[r²SCAN] Pd2AuIn (space group P4/mmm): computed band-gap energy = 0.00 eV
[r²SCAN] BaMg2CoGa (space group P4/mmm): mean atomic volume = 23.7 Å3/atom
[r2SCAN+U] Rb3Mn2F7 (space group I4/mmm): Néel temperature = 48 K, magnetic ordering temperature in the mean-field approximation = 91 K, Curie–Weiss temperature = -97 K, spin wave (SW) bandwidth W_SW = 9.4 meV, maximum spin-wave velocity = 3.9 km s⁻¹
[HSE] AgCsF6Te (space group P1): computed minimum direct band gap = 5.19 eV, computed band gap with SOC = 5.04 eV, computed SOC-corrected minimum direct gap = 5.11 eV